Simulation summary

Within SevenNet-l3i5 (machine-learned potential), trigonal C$_{3}$Nb$_{4}$V$_{2}$ (P31m) is found to have a G$_{Hill}$ of 69.51 GPa, a Young's modulus E in the Hill approximation of 185.6 GPa, a stiffness matrix element C11 of 271.6 GPa, a stiffness matrix element C12 of 110.5 GPa, a stiffness matrix element C13 of 152.1 GPa and a stiffness matrix element C33 of 335.0 GPa.

scheelite strontium tungstate was studied in PBEsol, where its G$_{Hill}$ equals 31.87 GPa, its Young's modulus E in the Hill approximation equals 83.26 GPa, its stiffness matrix element C11 equals 119.8 GPa, its stiffness matrix element C12 equals 64.63 GPa, its stiffness matrix element C13 equals 44.22 GPa and its stiffness matrix element C33 equals 104.6 GPa.

rhombohedral ordered Hg$_{0.4}$Zn$_{0.6}$S$_{0.6}$Se$_{0.4}$ (R3m) was studied in PET-OMat-S (machine-learned potential), where its G$_{Hill}$ equals 22.08 GPa, its Young's modulus E in the Hill approximation equals 58.33 GPa, its stiffness matrix element C11 equals 79.75 GPa, its stiffness matrix element C12 equals 39.99 GPa, its stiffness matrix element C13 equals 35.59 GPa and its stiffness matrix element C33 equals 109.0 GPa.

monoclinic Ag$_{2}$CuO$_{6}$Pd$_{3}$ (P2/m) was studied in SevenNet-0 (machine-learned potential), where its G$_{Hill}$ equals 20.51 GPa, its Young's modulus E in the Hill approximation equals 58.33 GPa, its polycrystalline Poisson's ratio ν (Hill average) equals 0.422, its longitudinal sound velocity v$_{l}$ (polycrystalline) equals 4.609 km s⁻¹, its shear sound speed (polycrystalline) equals 1.696 km s⁻¹ and its Debye temperature (elastic) equals 240.9 K.

Within PET-MAD-S 1.6 (machine-learned potential), monoclinic ordered Cd$_{0.4}$Hg$_{0.4}$Zn$_{0.2}$Te (Cm) is found to have a G$_{Hill}$ of 14.31 GPa, a Young's modulus E in the Hill approximation of 38.38 GPa, a polycrystalline Poisson's ratio ν (Hill average) of 0.341, a longitudinal sound velocity v$_{l}$ (polycrystalline) of 3.017 km s⁻¹, a shear sound speed (polycrystalline) of 1.481 km s⁻¹ and a Debye temperature (elastic) of 153.1 K.

Within MACE-MPA-0 (machine-learned potential), trigonal BiF$_{6}$InV (P3) (remark: doubtful: it relaxed to a cell whose proportions differ from the given one's by over 8%) is found to have a G$_{Hill}$ of 10.96 GPa, a Young's modulus E in the Hill approximation of 29.58 GPa, a stiffness matrix element C11 of 63.87 GPa, a stiffness matrix element C12 of 39.20 GPa, a stiffness matrix element C13 of 16.10 GPa and a stiffness matrix element C33 of 42.02 GPa.

orthorhombic Mo$_{2}$Ta$_{6}$Ti$_{3}$W (Immm) was studied in PET-OMAD-S (machine-learned potential), where its G$_{Hill}$ equals 43.15 GPa, its Young's modulus E in the Hill approximation equals 119.1 GPa, its ω$_{max}$(Γ) of the simulation cell equals 224.5 cm⁻¹, its E$_{mix}$ (ref. TiTa$_{2}$Mo and TiTa$_{2}$W, both Immm) equals 0.905 meV/atom, its polycrystalline Poisson's ratio ν (Hill average) equals 0.381 and its longitudinal sound velocity v$_{l}$ (polycrystalline) equals 4.106 km s⁻¹.

Within MACE-MPA-0 (machine-learned potential), BeCdZn2S4 (R3m) is found to have a G$_{Hill}$ of 27.67 GPa, a Young's modulus E in the Hill approximation of 73.00 GPa, a stiffness matrix element C11 of 105.9 GPa, a stiffness matrix element C12 of 46.62 GPa, a stiffness matrix element C13 of 40.37 GPa and a stiffness matrix element C33 of 142.5 GPa.

Within PET-OMAD-S (machine-learned potential), orthorhombic ordered W$_{0.5}$Mo$_{0.5}$Ru$_{2}$Ag (Amm2) is found to have a G$_{Hill}$ of 79.91 GPa, a Young's modulus E in the Hill approximation of 214.5 GPa, a polycrystalline Poisson's ratio ν (Hill average) of 0.342, a longitudinal sound velocity v$_{l}$ (polycrystalline) of 5.090 km s⁻¹, a shear sound speed (polycrystalline) of 2.492 km s⁻¹ and a Debye temperature (elastic) of 341.6 K.

Within r²SCAN, half-Heusler AsIrZr is found to have a G$_{Hill}$ of 67.88 GPa, a Young's modulus E in the Hill approximation of 179.8 GPa, a stiffness matrix element C11 of 246.7 GPa, a stiffness matrix element C12 of 132.8 GPa and a stiffness matrix element C44 of 76.34 GPa.

orthorhombic ordered In$_{0.2}$Ga$_{0.8}$N (Imm2) was studied in r²SCAN, where its G$_{Hill}$ equals 95.60 GPa, its Young's modulus E in the Hill approximation equals 243.9 GPa, its polycrystalline Poisson's ratio ν (Hill average) equals 0.276, its empirically estimated Vickers hardness equals 14.44 GPa and its longitudinal sound velocity v$_{l}$ (polycrystalline) equals 6.990 km s⁻¹.

Pb3CdTe4 (C2/m) was studied in PET-OMAD-S (machine-learned potential), where its G$_{Hill}$ equals 17.96 GPa, its Young's modulus E in the Hill approximation equals 47.31 GPa, its polycrystalline Poisson's ratio ν (Hill average) equals 0.317, its longitudinal sound velocity v$_{l}$ (polycrystalline) equals 2.868 km s⁻¹, its shear sound speed (polycrystalline) equals 1.484 km s⁻¹ and its Debye temperature (elastic) equals 156.3 K.

RuIr2CuAl4 (P4mm) was studied in PET-OMat-S (machine-learned potential), where its G$_{Hill}$ equals 93.57 GPa, its Young's modulus E in the Hill approximation equals 240.6 GPa, its stiffness matrix element C11 equals 291.7 GPa, its stiffness matrix element C12 equals 129.9 GPa, its stiffness matrix element C13 equals 144.4 GPa and its stiffness matrix element C33 equals 263.3 GPa.

CuNbF6 (Fm-3m) was studied in LDA, where its G$_{Hill}$ equals 7.70 GPa, its Young's modulus E in the Hill approximation equals 22.26 GPa, its stiffness matrix element C11 equals 107.9 GPa, its stiffness matrix element C12 equals 47.37 GPa and its stiffness matrix element C44 equals 1.49 GPa.

Within rVV10, trigonal As$_{2}$SSn$_{2}$Te$_{4}$ (P$\bar{3}$m1) is found to have a G$_{Hill}$ of 25.42 GPa, a Young's modulus E in the Hill approximation of 63.31 GPa, a stiffness matrix element C11 of 83.87 GPa, a stiffness matrix element C12 of 22.32 GPa and a stiffness matrix element C13 of 29.06 GPa.

Within SevenNet-l3i5 (machine-learned potential), Rb2NaLiS2 (P-4m2) is found to have a G$_{Hill}$ of 12.02 GPa, a Young's modulus E in the Hill approximation of 30.75 GPa, a stiffness matrix element C11 of 40.82 GPa, a stiffness matrix element C12 of 11.84 GPa, a stiffness matrix element C13 of 16.93 GPa and a stiffness matrix element C33 of 36.15 GPa.

trigonal Ag$_{2}$PbSe$_{2}$ (P$\bar{3}$m1) was studied in PET-OMAD-S (machine-learned potential), where its G$_{Hill}$ equals 16.85 GPa, its Young's modulus E in the Hill approximation equals 46.12 GPa, its stiffness matrix element C11 equals 80.02 GPa, its stiffness matrix element C12 equals 47.68 GPa, its stiffness matrix element C13 equals 47.02 GPa and its stiffness matrix element C33 equals 82.05 GPa.

orthorhombic As$_{4}$CaP$_{2}$Sr$_{5}$ (Amm2) was studied in PET-OMAD-S (machine-learned potential), where its G$_{Hill}$ equals 25.49 GPa, its Young's modulus E in the Hill approximation equals 64.13 GPa, its ω$_{max}$(Γ) of the simulation cell equals 375.2 cm⁻¹, its E$_{mix}$ (ref. Ca$_{3}$As$_{2}$P and Sr$_{3}$As$_{2}$P, both P$\bar{6}$2m) equals 5.193 meV/atom, its polycrystalline Poisson's ratio ν (Hill average) equals 0.258 and its longitudinal sound velocity v$_{l}$ (polycrystalline) equals 4.362 km s⁻¹.

Within PET-MAD-S 1.6 (machine-learned potential), In5GaP5Bi (Pmm2) is found to have a G$_{Hill}$ of 25.81 GPa, a Young's modulus E in the Hill approximation of 67.81 GPa, a polycrystalline Poisson's ratio ν (Hill average) of 0.314, a longitudinal sound velocity v$_{l}$ (polycrystalline) of 4.249 km s⁻¹, a shear sound speed (polycrystalline) of 2.215 km s⁻¹ and a Debye temperature (elastic) of 247.5 K.

tetragonal barium antimonate (BaSb$_{2}$O$_{6}$) (P4/mmm) was studied in MACE-MPA-0 (machine-learned potential), where its G$_{Hill}$ equals 76.67 GPa, its Young's modulus E in the Hill approximation equals 193.6 GPa, its stiffness matrix element C11 equals 277.5 GPa, its stiffness matrix element C12 equals 43.62 GPa, its stiffness matrix element C13 equals 85.29 GPa and its stiffness matrix element C33 equals 238.2 GPa.

Within PBEsol, Mg2La3Zn (Cmmm) is found to have a G$_{Hill}$ of 22.62 GPa, a Young's modulus E in the Hill approximation of 57.31 GPa, an isotropically averaged Drude plasma energy of 3.503 eV, a direction-averaged ρλ of 15.37 10⁻¹⁶ Ω m², a polycrystalline Poisson's ratio ν (Hill average) of 0.267 and a longitudinal sound velocity v$_{l}$ (polycrystalline) of 3.688 km s⁻¹.

Within SevenNet-0 (machine-learned potential), orthorhombic N$_{3}$Ta$_{2}$Ti (Amm2) is found to have a G$_{Hill}$ of 149.3 GPa, a Young's modulus E in the Hill approximation of 387.6 GPa, a polycrystalline Poisson's ratio ν (Hill average) of 0.298, a longitudinal sound velocity v$_{l}$ (polycrystalline) of 6.652 km s⁻¹, a shear sound speed (polycrystalline) of 3.570 km s⁻¹ and a Debye temperature (elastic) of 539.1 K.

tetragonal Cu$_{2}$GeMnSe$_{4}$ (I$\bar{4}$2m) was studied in PET-OMat-S (machine-learned potential), where its G$_{Hill}$ equals 22.28 GPa, its Young's modulus E in the Hill approximation equals 59.25 GPa, its stiffness matrix element C11 equals 77.09 GPa, its stiffness matrix element C12 equals 52.29 GPa, its stiffness matrix element C13 equals 46.81 GPa and its stiffness matrix element C33 equals 75.58 GPa.

Within SevenNet-l3i5 (machine-learned potential), tetragonal Pd$_{2}$SrZr (P4/mmm) is found to have a G$_{Hill}$ of 16.72 GPa, a Young's modulus E in the Hill approximation of 46.51 GPa, a stiffness matrix element C11 of 99.54 GPa, a stiffness matrix element C12 of 66.10 GPa, a stiffness matrix element C13 of 49.65 GPa and a stiffness matrix element C33 of 109.8 GPa.